* TiMo3S2Se6 [No. 156]: r2SCAN+D3(BJ) R at 589 nm 39.53 %, refractive index n (λ = 589 nm) 4.286, imaginary refractive index (589 nm) 0.642, refractive index n (λ = 193 nm) 1.334, imaginary refractive index (193 nm) 2.136
* PbNiC2O6 [No. 166], at 5 GPa: DFT-PBEsol net magnetization 0.2 μ_B/atom
* Ga4PAsSb2 [No. 38]: r2SCAN+rVV10 strong-absorption onset (α = 10 μm⁻¹) 1.733 eV, R at 589 nm 39.08 %, refractive index n (λ = 589 nm) 4.129, imaginary refractive index (589 nm) 0.897, refractive index n (λ = 193 nm) 1.108, imaginary refractive index (193 nm) 2.542
* ordered Sn0.125Si0.875 [No. 166]: GFN1-xTB (tight binding) volume 23 Å³/atom